First-principles data

Within PBEsol, NiFe$_4$(1 1 0) surface (space group I4/m) (13.3 Å thick film) is found to have a work function of 4.17 eV.
WMo (space group Cmmm) was studied in EAM (force field), where its cell volume per atom equals 15.8 A^3/atom.
Within PBE, InAlO$_3$ (space group R3c) is found to have an orientationally averaged effective hole mass (harmonic average) of 2.794 m_0.
The (11-20) surface of MnCoGe (space group P63/mmc) (6.0 Å film) was studied in PBEsol (remark: doubtful), where its degree of spin polarisation around E$_F$ equals -23.42 %.
A neutral Fe-site vacancy in Heusler FeCo$_2$Si (32-atom supercell, elemental reference states) was studied in MACE-MPA-0 (machine-learned potential), where its E$_{form}$ equals 0.71 eV.
Within r2SCAN+D3(BJ), a sheet of ordered Sb$_2$Se$_{1.5}$Te$_{1.5}$ (space group Cm) (1L) is found to have a mean distance to the closest neighbouring atom of 2.909 Å, a height difference Δz between the highest and lowest atoms of 7.144 Å, a length of lattice vector a of 4.141 Å and a lattice constant b of 7.168 Å.
NbW6 (space group Fmmm) was studied in PBE, where its cell volume per atom equals 16.4 A^3/atom.
A (110) film of zinc oxide (~10 Å thick, outermost Zn replaced by Ni) was studied in PBE, where its VBM depth below vacuum equals 5.13 eV.